(100)-oriented ordered SnAs0.8P0.2 surface (space group I4/mmm), 6.0 Å film by r2SCAN (remark: doubtful: the cell's symmetry or starting geometry may have kept it from a lower structure) → electronic density of states near the Fermi level (within about 0.2 eV) 0.545 states/eV per atom
SnPd2 (space group P-62m), Sn-site Pb (Pb_Sn) (11-fold site), 16.7% Pb by r2SCAN → a 7.417 Å, c lattice constant 3.253 Å, average distance from the dopant site to its 11 nearest neighbors 2.908 Å, relative change in volume per atom 1.370 %
Ga3Mn3Pt2PdBa3 (space group Cm) by SevenNet-l3i5 (machine-learned potential) → highest Γ-point phonon frequency of the simulation cell 229.4 cm^-1, alloy formation enthalpy from the R3m parent compounds BaPdMnGa and BaPtMnGa -2.077 meV per atom
(11-20)-oriented Sn4CuCo surface (space group R-3m), 6.6 Å film by PBEsol → γ_surf 0.82 J/m²
LaY2Fe2Ni7 (space group C2) by BEEF-vdW (remark: doubtful: it includes the strain energy of another functional's geometry) → E_form -0.29 eV/atom
(11-20)-oriented CuMgP surface (space group P6_3mc), 5.9 Å film by r2SCAN+rVV10 (remark: doubtful: the cells may differ in a second way, such as a distortion that only some of them made, so their differences needn't come from the stated change) → electron affinity 3.36 eV
delafossite copper indium oxide (space group R-3m), In-site Ru (Ru_In), 1 in 7 by LAK → net spin magnetisation per cell 1 μ_B, largest local magnetic moment (spin contribution) 0.859 μ_B
VTi2Ta3C6 (space group P-1), Ta-site Nb (Nb_Ta) (site 2 of 2), 1 in 6 by r2SCAN+rVV10+SOC → electronic density of states near the Fermi level (within about 0.4 eV) 0.341 states/eV per atom